According to RPBE//rev-vdW-DF2, the reaction cyclo[CH(SiI2)CHCHCHCH]* → (Cp)* + SiI2* on Co/Si-terminated CoSi2(110) (remark: further bonds break past the saddle) has an activation energy from the adsorbed reactant of 0.69 eV.
According to r2SCAN, an In atom (neighbours O at 2.14, 2.15, 2.25 and 2.43 Å; nearest metal Zn at 2.86 Å; 3.22 Å from the defect) with the most spin in its sphere at an O vacancy holding one H (charge 0; as H on metal; the missing O was bonded to 2 In and 2 Zn; nearest metals Zn at 1.7 Å, Zn at 1.8 Å, Ga at 2.7 Å, In at 2.7 Å and Ga at 3.3 Å) in a-InGaZnO₄ model prepared by cooling at 270 K/ps (remark: not checked against measurements; a learned potential made the glass; it may ionize in a larger cell; this method's Ga and In couplings were 30 to 70% too small in two measured radicals; the isotropic part lacks core polarization; this form is never the stable one in HSE06) has an isotropic ¹¹⁵In HFCC of 6646 MHz, a weakest principal hyperfine coupling to the indium-115 nucleus of 6590 MHz, a principal ¹¹⁵In hyperfine coupling constant of intermediate magnitude of 6600 MHz and a principal ¹¹⁵In hyperfine coupling constant of greatest magnitude of 6747 MHz.
According to ωB97M-V//r2SCAN+rVV10, the reaction H2(g) + CH3* → H* + CH4(g) (exchange with a surface group; the molecule's H atom bonds to the surface group's C atom, and the rest of the molecule stays on the surface) at a surface Al atom on otherwise clean AlSb(110) surface (H on an adjacent Sb, 1.61 nm² surface cell) (remark: not checked against measurements) has an activation barrier relative to the adsorbed state of 1.58 eV, a transition-state energy relative to the separated reactants of 1.44 eV, an Ea,rev (from adsorbed products) of 1.58 eV and an effective energy barrier including the desorption step (largest climb from any state to any later state) of 1.58 eV.
At the ωB97M-V/SMD//B3LYP-D4 level, the third transition state in the aqueous cleavage of the Hf-O bond of Hf(OH)₂F-OHf(OH)₃ (a cluster model of HfO₂) by H₂O₂, with the O-O bond of H₂O₂ kept intact (3 further explicit waters, etchant at 1 mol/L, a path on which the metal first binds the new group; at this point: H transfer) shows a Hf-O Wiberg bond order (bond to the leaving group) of 0.47, a central Hf atomic charge (IAO) of 1.80 e and a q_IAO(leaving O) of -0.82 e.
According to rev-vdW-DF2, an interstitial nitrogen impurity just beneath the (100) face of molybdenum (1.3 N atoms/nm², lowest-energy site within 2.15 Å below the surface) (remark: run without spin, though it may be magnetic) has a vertical position of N above the clean surface's outermost atoms of -2.78 Å, a minimum N–Mo interatomic distance of 1.99 Å and a Bader charge on N of -1.43 e.
At the HSE06 level, Pb on the Zr site (PbZr) in m-zirconium oxide (charge -1, spin 1/2, about C1 symmetry, nucleus: O with 2 Zr at 1.99 to 2.10 Å and 1 Pb at 2.17 Å, 2.17 Å from the atom with the most spin) (remark: this charge is never the stable one) shows a ¹⁷O A_iso of -60.8 MHz, an A_dip(¹⁷O) (A∥ = A_iso + 2A_dip) of -16.4 MHz, a ¹⁷O nuclear quadrupole coupling e²Qq/h of -2.07 MHz, a quadrupolar asymmetry parameter ηQ of 0.37, a N↑ − N↓ in the atom's Voronoi cell of 0.099 electrons and a s-projected spin magnetization within the atom's PAW sphere of 0.007 electrons.
At the rev-vdW-DF2 level, substitutional Rh on one Al site 2.8 Å below the Al-terminated RuAl(100) surface shows a vertical position of Rh above the clean surface's outermost atoms of -2.81 Å, a Rh off-centering distance of 0.01 Å, a minimum Rh–Ru interatomic distance of 2.60 Å, a minimum Rh–Al interatomic distance of 2.79 Å, a Bader charge on Rh of -0.32 e and a largest atomic displacement in the host lattice of 0.04 Å.
At the PBEsol ΔSCF on r2SCAN geometries level, Zr on the Al site adjacent to Si on the Al site (ZrAl–SiAl) in alpha-aluminium oxide in R-3c (charge 0, atom: Zr with 6 O at 2.04 to 2.18 Å and 1 Si at 2.52 Å, part of the defect) (remark: such values missed their lab check, which had only other elements) shows a Zr 3d XPS chemical shift vs. Zr on the Al site (q = +1) of -2.40 eV.
According to PBEsol, the band of the Hf-Cl stretch of Cl bonded to Hf (the higher in wavenumber of 2 such; one mode per cell) at the reacting site before the step O-H* + O-HfCl3* → (O)2HfCl2* + HCl (earlier: HfCl4 binds at O-H and loses Cl as HCl; one surface proton had also moved) on hydroxylated monoclinic HfO2(001), with 7.6 bridging OH per nm² (1.1 nm² cell) (remark: such values missed their lab check in r2SCAN+rVV10) has a harmonic wavenumber of 343 cm^-1.
At the binary-encounter-Bethe (BEB) theory on G0W0 levels//ωB97X-D3(BJ) level, gaseous SnBrI (name: bromoiodotin) (remark: not checked against measurements) shows a total electron-impact ionization cross section at 10 eV of 0.217 Å², a total electron-impact ionization cross section at 12 eV of 1.87 Å², a total electron-impact ionization cross section at 15 eV of 4.86 Å², a total electron-impact ionization cross section at 20 eV of 8.70 Å², a total electron-impact ionization cross section at 30 eV of 12.8 Å² and a total electron-impact ionization cross section at 50 eV of 14.8 Å².
According to r2SCAN+rVV10, nitrogen substituted on the oxygen site at the 180° domain wall on (010) in ferroelectric Pca2_1 HfO₂ (with the tetragonal pattern kept and the polar layers in register, at +1% biaxial strain across the polar axis, charge -1, defect at (0.25, 0.75, 0.25) of the non-polar parent's cell, 3-fold O site, one defect per 53 Å² of wall) has a shortest bond length of N at its most favourable position at the domain wall of 2.05 Å, a Bader atomic charge of N in the minimum-energy configuration at the domain wall of -1.76 e, a minimum N bond length in the lower-energy domain of 2.00 Å and a N Bader charge in the more stable domain of -1.71 e.
According to HISS, an In vacancy close to the interface between Al₂O₃ and the cation-terminated (001) surface of In₀.₅Ga₀.₅As (6.4 Å into the In0.5Ga0.5As from interface 2, the lower cation-terminated (001) face of In0.5Ga0.5As against Al2O3, at a site bonded to 4 As, Fermi level at the VBM of In0.5Ga0.5As, against tetragonal In) (remark: one site in one model; the defect moves or rebonds away from this site; a hybrid's energy for a metal is a doubtful reference; not checked against measurements) has a formation energy for a defect charge of +3 of 2.61 eV, a formation energy for a defect charge of +2 of 3.41 eV, a formation energy for a defect charge of +1 of 3.37 eV and a formation energy for a defect charge of 0 of 4.31 eV.
According to r2SCAN, an O atom (bonded to 2 In and 1 Ga; 3.85 Å from the defect) at interstitial H (charge -1; as a hydroxyl; nearest metals Ga at 2.4 Å, In at 2.5 Å, In at 2.7 Å, In at 2.9 Å and In at 3.0 Å) in amorphous In-Ga mixed oxide with a molar In-to-Ga ratio of 2:1 (remark: such values missed their lab check; a learned potential made the glass; the structure isn't a minimum in HSE06; it may ionize in a larger cell; metals trap two of the electrons, and in HSE06 such forms are almost never as stable as charge +1) has a NQCC C_Q for ¹⁷O of 4.86 MHz and a ηQ of 0.49.
At the r2SCAN on r2SCAN+rVV10 geometries level, an N atom (bonded to 2 C and Zr) of intact adsorbed Zr(NEtMe)4 on bare (0001)-oriented β-Si₃N₄ surface (surface coverage 0.67 nm⁻²) (remark: the surface is metastable, as it has a lower form; partly dissociated, with a bond stretched by over 18%) shows a N Bader charge (ground state) of -1.28 e, a Bader atomic charge q(N) in the core-hole final state, hole charge counted of -1.20 e and a number of electrons gained by the adsorbate on core-hole formation from Bader analysis, which overestimates the charge transfer of 0.28.
According to transition-state theory with Eckart tunneling on r2SCAN-D4//ωB97X-D3(BJ), the gas-phase abstraction Rh(MeCp)(chd) + O → Rh(cyclo[CH2CHCHCHCHCH])(MeCp) + OH (chd: 1,3-cyclohexadiene) (remark: not checked against measurements; in ωB97M-V at 300 °C it's limited by collisions, so only an upper bound; overstated, as the saddle lies below the reactants; the pair may be trapped as a complex) has a log10(k∞/cm³ molecule⁻¹ s⁻¹) at 100 °C of -9.2, a log10(k∞/cm³ molecule⁻¹ s⁻¹) at 200 °C of -9.2, a log10(k∞/cm³ molecule⁻¹ s⁻¹) at 300 °C of -9.2 and a log10(k∞/cm³ molecule⁻¹ s⁻¹) at 400 °C of -9.1.
At the RPBE on PBEsol geometries level, the Lomer edge dislocation in Al in Fm-3m (Burgers vector 1/2⟨110⟩, line along ⟨110⟩, glide plane (001), core structure: compact, dipole array with cores 42 Å apart) (remark: not checked against measurements) shows a dislocation line energy (core + elastic) of 0.627 eV/Å.
According to r2SCAN+rVV10, a gain peak (mostly the umbrella of CH3 bonded to two Ru) in the infrared difference spectrum (after less before, reacting groups only, field normal to the surface, 20 cm-1 line width) of the step AlMe3 → AlMe2* + Me* on Ru(0001) with no preadsorbed species (cell area 1.0 nm²) (remark: not checked against measurements; the product may have lower forms) has an IR intensity gained per cell (single-line equivalent at equal height) of 2.8 km/mol.
According to r2SCAN, cleavage through a sheet of Ru on Cu sites in the (100) plane of Cu in Fm-3m (3.92 Ru per nm² or 1 per 4 primitive cells of the plane, neutral cell, cut between atomic planes 1.79 Å apart) has a rigid-body separation energy E_sep at a crack opening of 2.2 Å of 3.498 J m-2 and a decohesion energy for complete rigid separation of 3.845 J m-2.
At the rev-vdW-DF2 level, the band of the Si-Cl stretch of Cl bonded to Si (mixed with the motion of the slab's own bonds; one mode per cell) at the reacting site after the step GaCl3(g) → GaCl2* + Cl* (at two bonded surface atoms (bare Si and bare Si)) on Si(110) with adsorbed H covering the rest of the surface (cell area 1.3 nm²) (remark: not checked against measurements; the product may have lower forms) shows a surface-normal component of the infrared intensity per cell of 7.0 km/mol.
According to HSE06, Sc on the Si site adjacent to Be on the Si site (ScSi–BeSi) in 4H-carborundum (lowest-energy structure taken separately for each charge) (remark: its two charges lie on unlike sites or axes; not checked against measurements) has a trap level Et − Ev (−/2−) of 1.27 eV, a dε(-1/-2)/dP, referenced to the VBM of 27 meV/GPa and a d[EC − ε(-1/-2)]/dP of -24 meV/GPa.
According to r2SCAN+rVV10, the Mo(110)/wz-Al₀.₆₇Sc₀.₃₃N(0001)/Mo(110) heterostructure under short-circuit conditions (8 cation planes thick, ordered alloy with zigzag chains of the rarer cation, bcc Mo strained to fit the film, abrupt single-domain model, polarized from bottom to top, with one N vacancy in the outermost layer at the bottom interface, one per 83 Å², neutral cell) (remark: not checked against measurements) has an uncorrected vacancy formation energy referenced to N₂ at 0 K of 2.59 eV, an electrons transferred from defect to bottom-electrode atoms (Bader) of 1.02 and a ΔNe (Bader, defect to top electrode's own atoms) of 0.00.
According to optB86b-vdW on r2SCAN geometries, Zn diffusion via vacancies in Ni₂Al₃ intermetallic in P-3m1 (occupying the Ni lattice site, associated with a missing Ni atom) (remark: not checked against measurements) has a vacancy–solute binding energy, positive for attraction of 0.11 eV.
According to harmonic transition-state theory on rev-vdW-DF2, Mo(NH)(PF₃)* → MoN(PF₃)* + H* on the Mo/N-terminated β-Mo₂N(001) surface (remark: this method missed its lab check on barriers; a ligand is bound by another atom than usual) has a log10 kb (s⁻¹ per site, unit coverages) at 300 °C of 2.3.
At the PBE0-D3(BJ) on r2SCAN+rVV10 geometries level, the reaction In-O + NH3 → In-NH2 + H-O of one molecule with one In-O bond in amorphous In₂O₃ network (for one 2.24 Å In–O linkage taken as typical, its attacked In having 6 bonds to O and its outgoing O bridging 4 In at 99°, 100° and 103° to the linkage) (remark: barely checked against measurements; a learned potential made the glass; other bonds change too; probably about 0.2 eV too low, to judge by coupled cluster on molecules; the search is unsure in glasses with a metal; the attacked bond doesn't fully break; includes a lasting rearrangement of the glass) shows a reaction barrier measured from the free molecule and the empty glass of 2.83 eV.